Simulation summary

formula & system & functional & remark & O 1s XPS binding energy shift (initial-state approximation) referenced to the mean of all O sites in the defect-free film [eV] & ΔEB(O 1s, initial state) with respect to the same site in the defect-free cell [eV] \\
\hline
amorphous InGaZnO4 of low density (4.75 g/cm³) & O atom (bonded to 1 In, 1 Ga and 1 Zn; 2.97 Å from the defect) at an O vacancy (charge 0; the missing O was bonded to 1 In and 2 Ga; nearest metals In at 1.6 Å, Ga at 1.6 Å, Ga at 2.5 Å, Ga at 3.3 Å and Ga at 3.6 Å) & DFT-r2SCAN & not checked against measurements; a learned potential made the glass; includes a lasting rearrangement of the glass; with the core hole its sign may differ & -0.66 & -0.36 \\